[r²SCAN+rVV10 with HSE06 band edges] F-43m InP(111)B on R-3c Ga2O3(0001): band offset VBM(InP) − VBM(Ga2O3) = 2.01 eV, band offset CBM(InP) − CBM(Ga2O3) = -1.24 eV
[r²SCAN+rVV10 with HSE06 band edges] tetragonal ZnSnP2(100)/tetragonal BaHfN2(001) heterojunction: band offset VBM(ZnSnP2) − VBM(BaHfN2) = 0.383 eV, band offset CBM(ZnSnP2) − CBM(BaHfN2) = -0.0422 eV
[r²SCAN+rVV10 with HSE06 band edges] cubic C(110)/hexagonal CdSe(11-20) heterojunction: band offset VBM(C) − VBM(CdSe) = 0.205 eV, band offset CBM(C) − CBM(CdSe) = 4.05 eV
[r²SCAN+rVV10 with HSE06 band edges] tetragonal SrCu2O2(100)/hexagonal ZnO(10-10) heterojunction: band offset VBM(SrCu2O2) − VBM(ZnO) = 1.58 eV, band offset CBM(SrCu2O2) − CBM(ZnO) = 2.15 eV
[r²SCAN+rVV10 with HSE06 band edges] tetragonal AlInAs2(100) [zincblende (110)]/perovskite LaLuO3(001) heterojunction, coincidence cell 2: band offset VBM(AlInAs2) − VBM(LaLuO3) = 2.68 eV, band offset CBM(AlInAs2) − CBM(LaLuO3) = -2.48 eV
[r²SCAN+rVV10 with HSE06 band edges] F-43m AlAs(110) on I4/m Ba2CaWO6(001): band offset VBM(AlAs) − VBM(Ba2CaWO6) = 2.42 eV, band offset CBM(AlAs) − CBM(Ba2CaWO6) = 0.158 eV
[r²SCAN+rVV10 with HSE06 band edges] rhombohedral Sr3P2O8(0001)/β-BeO2H2(011) heterojunction: band offset VBM(Sr3P2O8) − VBM(BeO2H2) = 1.83 eV, band offset CBM(Sr3P2O8) − CBM(BeO2H2) = 1.76 eV
[r²SCAN+rVV10 with HSE06 band edges] tetragonal SnO2(100)/rhombohedral KHoS2(10-11) heterojunction (remark: 4f levels left out): band offset VBM(SnO2) − VBM(KHoS2) = -2.49 eV, band offset CBM(SnO2) − CBM(KHoS2) = -2.81 eV
[r²SCAN+rVV10 with HSE06 band edges] rhombohedral KErS2(10-14)/cubic Ge(110) heterojunction (remark: 4f levels left out): band offset VBM(KErS2) − VBM(Ge) = -2.16 eV, band offset CBM(KErS2) − CBM(Ge) = 0.367 eV
[r²SCAN+rVV10 with HSE06 band edges] tetragonal Ba2ZrO4(001)/tetragonal SnO2(100) heterojunction, coincidence cell 2: band offset VBM(Ba2ZrO4) − VBM(SnO2) = 2.59 eV, band offset CBM(Ba2ZrO4) − CBM(SnO2) = 4.35 eV
[r²SCAN+rVV10 with HSE06 band edges] antiperovskite K3OI(110)/cubic InP(110) heterojunction: band offset VBM(K3OI) − VBM(InP) = 1.27 eV, band offset CBM(K3OI) − CBM(InP) = 2.24 eV
[r²SCAN+rVV10 with HSE06 band edges] hexagonal MnTe(10-10)/zinc-blende ZnTe(100) heterojunction, coincidence cell 3: band offset VBM(MnTe) − VBM(ZnTe) = 0.681 eV, band offset CBM(MnTe) − CBM(ZnTe) = -0.288 eV
[r²SCAN+rVV10 with HSE06 band edges] monoclinic BiO2(111)/trigonal SnSe2(0001) heterojunction: band offset VBM(BiO2) − VBM(SnSe2) = -0.903 eV, band offset CBM(BiO2) − CBM(SnSe2) = 0.137 eV
[r²SCAN+rVV10 with HSE06 band edges] tetragonal ZnGeAs2(110)/orthorhombic NdRhO3(100) heterojunction (remark: 4f levels left out): band offset VBM(ZnGeAs2) − VBM(NdRhO3) = 0.861 eV, band offset CBM(ZnGeAs2) − CBM(NdRhO3) = -0.380 eV
[r²SCAN+rVV10 with HSE06 band edges] SiO2(001) (P41212)/cubic CaO(100) heterojunction: band offset VBM(SiO2) − VBM(CaO) = -0.352 eV, band offset CBM(SiO2) − CBM(CaO) = 1.89 eV
[r²SCAN+rVV10 with HSE06 band edges] cubic InSb(110)/thortveitite-type In2Si2O7(010) heterojunction: band offset VBM(InSb) − VBM(In2Si2O7) = 3.35 eV
[r²SCAN+rVV10 with HSE06 band edges] tetragonal ZrO2(001)/cubic AgBr(100) heterojunction: band offset VBM(ZrO2) − VBM(AgBr) = -2.93 eV, band offset CBM(ZrO2) − CBM(AgBr) = 0.815 eV
[r²SCAN+rVV10 with HSE06 band edges] rhombohedral Bi2Se3(0001)/rhombohedral KYS2(0001) heterojunction: band offset VBM(Bi2Se3) − VBM(KYS2) = -1.12 eV, band offset CBM(Bi2Se3) − CBM(KYS2) = -4.15 eV
[r²SCAN+rVV10 with HSE06 band edges] rhombohedral NdAlO3(11-20)/cubic SrTiO3(110) heterojunction, coincidence cell 2 (remark: 4f levels left out): band offset VBM(NdAlO3) − VBM(SrTiO3) = -0.173 eV, band offset CBM(NdAlO3) − CBM(SrTiO3) = 2.17 eV
[r²SCAN+rVV10 with HSE06 band edges] InSe(0001) (P63/mmc)/cubic AlP(110) heterojunction, coincidence cell 2: band offset VBM(InSe) − VBM(AlP) = 0.559 eV, band offset CBM(InSe) − CBM(AlP) = -0.585 eV
[r²SCAN+rVV10 with HSE06 band edges] monoclinic Ag2SiS3(001)/cubic BP(110) heterojunction, coincidence cell 2: band offset VBM(Ag2SiS3) − VBM(BP) = -0.709 eV, band offset CBM(Ag2SiS3) − CBM(BP) = -0.152 eV
[r²SCAN+rVV10 with HSE06 band edges] palmierite-type Sr3V2O8(01-12)/orthorhombic BaZnF4(110) heterojunction: band offset VBM(Sr3V2O8) − VBM(BaZnF4) = 1.50 eV, band offset CBM(Sr3V2O8) − CBM(BaZnF4) = -0.438 eV
[r²SCAN+rVV10 with HSE06 band edges] P3121 AlPO4(0001) on P63/mmc WSe2(0001): band offset VBM(AlPO4) − VBM(WSe2) = -3.36 eV, band offset CBM(AlPO4) − CBM(WSe2) = 3.07 eV
[r²SCAN+rVV10 with HSE06 band edges] cubic C(100)/rhombohedral AlF3(01-12) heterojunction: band offset VBM(C) − VBM(AlF3) = 6.58 eV, band offset CBM(C) − CBM(AlF3) = 1.14 eV
[r²SCAN+rVV10 with HSE06 band edges] P-3m1 Er2O2Se(0001) on I-42d CuGaS2(101) (remark: 4f levels left out): band offset VBM(Er2O2Se) − VBM(CuGaS2) = 0.261 eV, band offset CBM(Er2O2Se) − CBM(CuGaS2) = 1.05 eV
[r²SCAN+rVV10 with HSE06 band edges] orthorhombic PbZrO3(001)/cubic ScNiSb(100) heterojunction: band offset VBM(PbZrO3) − VBM(ScNiSb) = -3.25 eV, band offset CBM(PbZrO3) − CBM(ScNiSb) = -0.0771 eV
[r²SCAN+rVV10 with HSE06 band edges] rhombohedral CuAlO2(01-12)/cubic InP(110) heterojunction: band offset VBM(CuAlO2) − VBM(InP) = -0.884 eV, band offset CBM(CuAlO2) − CBM(InP) = 1.23 eV
[r²SCAN+rVV10 with HSE06 band edges] MoSi2-type OsAl2(110)/cubic GaAs(110) heterojunction, coincidence cell 3: band offset VBM(OsAl2) − VBM(GaAs) = 0.238 eV, band offset CBM(OsAl2) − CBM(GaAs) = -0.0338 eV
[r²SCAN+rVV10 with HSE06 band edges] cubic GaSb(111)B/hexagonal CdS(0001)A heterojunction: band offset VBM(GaSb) − VBM(CdS) = 1.82 eV, band offset CBM(GaSb) − CBM(CdS) = 0.241 eV
[r²SCAN+rVV10 with HSE06 band edges] cubic SrO(100)/tetragonal Ba3SiO5(001) heterojunction: band offset VBM(SrO) − VBM(Ba3SiO5) = -1.29 eV, band offset CBM(SrO) − CBM(Ba3SiO5) = -1.46 eV
[r²SCAN+rVV10 with HSE06 band edges] monoclinic TiS3(001)/cubic HfO2(110) heterojunction: band offset VBM(TiS3) − VBM(HfO2) = 0.0192 eV, band offset CBM(TiS3) − CBM(HfO2) = -4.33 eV
[r²SCAN+rVV10 with HSE06 band edges] trigonal CaI2(0001)/rock-salt MgO(100) heterojunction: band offset VBM(CaI2) − VBM(MgO) = -0.492 eV, band offset CBM(CaI2) − CBM(MgO) = -2.91 eV